First-principles data

* amorphous InGaZnO4, O atom (bonded to 1 In and 3 Zn; 3.96 Å from the defect) at an O vacancy holding two H (charge +2; as one H on metal and a hydroxyl; the missing O was bonded to 3 In and 1 Zn; nearest metals Zn at 1.7 Å, In at 2.2 Å, In at 2.3 Å, In at 2.5 Å and Zn at 3.0 Å): DFT (r2SCAN) (remark: such values missed their lab check; a learned potential made the glass; the sign means little, as η is near 1) nuclear quadrupole coupling constant C_Q of ¹⁷O -1.33 MHz, electric field gradient asymmetry parameter 1